Simulation summary

HSE06@PBE predicts that BiGaO3 (P63/mmc) (at 3 GPa) has a calculated band gap Eg of 2.4 eV.